First-principles data

Q: What does r2SCAN give for a Ge–O defect pair (Ge_Si–O_C) in 4H-SiC (4H polytype, charge 0, C1 symmetry, atom: the defect's O, with 2 Si as neighbours)?
A: The largest principal self-force constant with all other atoms frozen is 37.7 eV/Å², the intermediate principal value of the onsite force-constant tensor Φii (all other atoms clamped) is 9.87 eV/Å² and the on-site force constant along the softest direction (all other atoms fixed) is 5.24 eV/Å².

Q: What does r2SCAN give for Al on Si's site next to C on Si's site in β-Si3N4 (P63/m) (charge 0, C1 symmetry, atom: the defect's C, with 3 N as neighbours)?
A: The largest principal self-force constant with all other atoms frozen is 55.6 eV/Å², the intermediate principal value of the onsite force-constant tensor Φii (all other atoms clamped) is 47.8 eV/Å² and the on-site force constant along the softest direction (all other atoms fixed) is 17.2 eV/Å².

Task: estimate the r2SCAN result for a Sb–N defect pair (Sb_Si–N_i) in Si (charge +2, Cs symmetry, atom: the defect's N, with 3 Si as neighbours).
Answer: largest principal self-force constant with all other atoms frozen 30.3 eV/Å², intermediate principal value of the onsite force-constant tensor Φii (all other atoms clamped) 28.6 eV/Å² and on-site force constant along the softest direction (all other atoms fixed) 3.55 eV/Å²

Q: What does r2SCAN give for a vacancy–H defect pair (V_O–H_i) in theta-Al2O3 (charge -1, at a 3-fold site of O, Cs symmetry, atom: the defect's H, with 2 Al as neighbours)?
A: The largest principal self-force constant with all other atoms frozen is 16.8 eV/Å², the intermediate principal value of the onsite force-constant tensor Φii (all other atoms clamped) is 10.2 eV/Å², the on-site force constant along the softest direction (all other atoms fixed) is 4.85 eV/Å² and the harmonic ZPE(H) − ZPE(D) is 88 meV.

Task: estimate the r2SCAN result for a C–C defect pair (C_O–C_O) in baddeleyite (ZrO2) (charge +2, at a 3-fold site of O, C1 symmetry, atom: the other of the defect's two C, with 1 C and 3 Zr as neighbours) (remark: the structure may be metastable in r2SCAN).
Answer: largest principal self-force constant with all other atoms frozen 83.4 eV/Å², intermediate principal value of the onsite force-constant tensor Φii (all other atoms clamped) 8.34 eV/Å² and on-site force constant along the softest direction (all other atoms fixed) 6.36 eV/Å²

Q: What does r2SCAN give for a C–C defect pair (C_O–C_O) in baddeleyite-type HfO2 (charge 0, at a 4-fold site of O and a 3-fold site of O, C1 symmetry, atom: one of the defect's two C, with 1 C, 4 Hf and 1 O as neighbours)?
A: The largest principal self-force constant with all other atoms frozen is 40.5 eV/Å², the intermediate principal value of the onsite force-constant tensor Φii (all other atoms clamped) is 25.4 eV/Å² and the on-site force constant along the softest direction (all other atoms fixed) is 10.4 eV/Å².

Task: estimate the r2SCAN result for a S–N defect pair (S_N–N_i) in GaN (charge 0, Cs symmetry, atom: the defect's N, with 1 S and 3 Ga as neighbours).
Answer: largest principal self-force constant with all other atoms frozen 32.3 eV/Å², intermediate principal value of the onsite force-constant tensor Φii (all other atoms clamped) 29.9 eV/Å² and on-site force constant along the softest direction (all other atoms fixed) 7.26 eV/Å²

Q: What does r2SCAN give for interstitial O next to interstitial O in beta-Ga2O3 (C2/m) (charge +2, at a 3-fold site of O, C1 symmetry, atom: the other of the defect's two O, with 2 O as neighbours)?
A: The largest principal self-force constant with all other atoms frozen is 32.7 eV/Å², the intermediate principal value of the onsite force-constant tensor Φii (all other atoms clamped) is 18.7 eV/Å² and the on-site force constant along the softest direction (all other atoms fixed) is 7.65 eV/Å².